DFT results

Within ωB97X-D3(BJ), gaseous Sb2⁻ (doublet, anion of: diantimony) is found to have a net charge on each Sb atom from Hirshfeld population analysis of -0.50 e and a Hirshfeld Nα − Nβ for each Sb atom of 0.50.